Crystal, Space group, Functional, Shear modulus μ [GPa], Modulus of elasticity [GPa], Poisson's coefficient ν, Density ρ [g/cc], Incompressibility K [GPa], Universal elastic anisotropy (AU)
FeRhPtCu, #216, r2SCAN, 80.6, 215, 0.34, 13, 220, 2.3